{"formula": "Zr4B2SbS", "sg": "P-6m2", "xc": "PBEsol", "remark": "doubtful: the average over energy may be far from the value at the Fermi level itself, and can even change the other way", "electronic density of states near the Fermi level (within about 0.2 eV) [states/eV per atom]": 0.359}
{"formula": "BaSr2CaTe4", "sg": "Cmmm", "xc": "SevenNet-0 (machine-learned potential)", "polycrystalline transverse sound velocity [km s⁻¹]": 1.734, "θD from the mean sound velocity [K]": 170.7}